DFT results

[r2SCAN] Ca1 N2 Re1 (space group No. 123): computed band gap Eg = 0.0 eV
[HSE06] Br7 In2 Rb1 Sn2 (space group No. 44): computed band gap Eg = 1.9 eV
[r²SCAN+rVV10] I6 K1 Na2 Sb1 (space group No. 146): computed band gap Eg = 2.9 eV
[r2SCAN] Ca3 N6 Np1 Sc2 (space group No. 12): computed band gap Eg = 1.6 eV
[HSE06] As1 Ca2 Mg1 N1 (space group No. 123): computed band gap Eg = 0.1 eV
[r2SCAN] Ga1 Mn1 V6 (space group No. 200): computed band gap Eg = 0.0 eV
[r2SCAN] Ho5 Ni1 Pb3 (space group No. 193) (remark: 4f levels left out): computed band gap Eg = 0.0 eV
[HSE06] As2 Ba1 Mg2 (space group No. 62): computed band gap Eg = 1.7 eV